| formula | symmetry | system | method | computed band gap [eV] | expt. |
|---|---|---|---|---|---|
| Na2AlInSi4O12 | C2 | +2.4% biaxial strain in the (001) plane | mBJ | 6.2 | - |
| Pd3NiGe2Si2 | Pm | +1.5% uniaxial strain along [100] | DFT (PBE) | 0.0 | - |
| 6H-silicon carbide | #186 | starting from P63mc structure 2 | DFT (PBE) | 2.1 | band gap 3.02 eV (6H, low temperature) |
| lanthanum copper oxysulfide | #129 | uniaxially strained by -1.5% along [110] | HSEsol | 2.8 | unstrained LaCuOS (ZrCuSiAs type, P4/nmm): band gap 3.1 eV (direct) |
| GaTe | - | sheet, on the lattice of GaSe | HSE06 hybrid DFT | 1.4 | - |
| TiNbCu4 | Amm2 | +1% biaxial strain in the (001) plane, other dimensions held | r2SCAN meta-GGA | 0.0 | - |
| GaAlSb2 | #156 | - | PBE0@PBE | 1.6 | - |
| Zr2Nb3C2N3 | #107 | ε_biax = +1.5% in the (100) plane | DFT (PBE) | 0.0 | - |
| rhombohedral molybdenum disulfide | - | - | HSE06@PBE | 1.3 | - |
| ThRu2 | Fd-3m | +1% biaxial strain in the (001) plane | AM05 | 0.0 | unstrained ThRu2 (Fd-3m): band gap 0 eV (a metal, no gap) |
| HfZrSnO6 | #156 | 2.5 GPa | DFT (PBE) | 2.6 | - |
| AlYLu2O6 | #155 | - | HSE06@PBE | 5.0 | - |
| indium monosulfide | #194 | in the unit cell of InSe | PBE+D3(BJ) | 0.5 | unstrained InS (orthorhombic, Pnnm): band gap 1.9 eV |
| Ga5AlN6 | #156 | (0001) in-plane biaxial strain of +2.4%, no out-of-plane cell relaxation | HSE06@PBE | 3.1 | - |
| MgZnSe2 | #156 | - | HSE06@PBE | 2.8 | - |
| titanium orthosilicate | #3 | uniaxially strained by -1.6% along [010] | r2SCAN meta-GGA | 4.5 | - |